First-principles data

Compound  Theory  Interlayer distance at the interface [Å]
film of RuAl(110) on BeO(10−10) (wurtzite structure)  r2SCAN+rVV10  2.26
film of Pb(111) on SnO2-ended BaSnO₃(001) (cubic perovskite structure)  r2SCAN+rVV10  2.52
film of Rh(111) on Bi₂O₃(−101) (bismite structure)  r2SCAN+rVV10  2.15
Au(111) on BaO(110) (rock salt structure)  r2SCAN+rVV10  2.77
film of CuPd(110) on Al₂O₃(01−12) (corundum structure)  r2SCAN+rVV10  2.11
film of NiAl(110) on TiO2-ended SrTiO₃(001) (cubic perovskite structure)  r2SCAN+rVV10  2.05
film of Pd(001) on Sc₂O₃(110) (bixbyite structure)  r2SCAN+rVV10  2.00
Mo(110) on ZnO(11−20) (wurtzite structure)  r2SCAN+rVV10  1.33
film of Ni(001) on CaF₂(111) (fluorite structure)  r2SCAN+rVV10  2.15
film of Re(0001) on MgO(001) (rock salt structure)  r2SCAN+rVV10  2.66
film of Zn(0001) on Al₂O₃(100) (β-gallia structure)  r2SCAN+rVV10  3.10
NiAl(110) on Al2O3(01−12) (corundum structure)  r2SCAN+rVV10  1.99
film of Zr(0001) on Li₂O(111) (antifluorite structure)  r2SCAN+rVV10  2.73
film of TiN(001) on Hf-ended SrHfO₃(010) (orthorhombic perovskite structure)  r2SCAN+rVV10  2.12
film of Au(111) on Sc₂Si₂O₇(111) (thortveitite structure)  r2SCAN+rVV10  2.39
film of Au(111) on SrSnO₃(001) (orthorhombic perovskite structure)  r2SCAN+rVV10  2.17
K(110) on HfO2(100) (polar orthorhombic hafnia structure)  r2SCAN+rVV10  2.12
film of Fe(110) on SrO-ended SrTiO₃(001) (cubic perovskite structure)  r2SCAN+rVV10  2.38
film of Ir(111) on Sr-ended SrHfO₃(101) (orthorhombic perovskite structure)  r2SCAN+rVV10  2.52
film of In(101) on CeO₂(110) (fluorite structure)  r2SCAN+rVV10  2.50
film of Rh(111) on HfO₂(−111) (baddeleyite structure)  r2SCAN+rVV10  1.79
film of Au(111) on Na₂O(111) (antifluorite structure)  r2SCAN+rVV10  2.81
film of Nb(110) on ZrO₂(110) (polar orthorhombic hafnia structure)  r2SCAN+rVV10  1.51
film of Au(111) on ZrO₂(210) (polar orthorhombic hafnia structure)  r2SCAN+rVV10  2.19